Calculated properties

| crystal | system | theory | calculated smallest direct gap [eV] |
|---|---|---|---|
| scheelite zirconium germanate | 15 GPa | HSE06@PBE | 6.410 |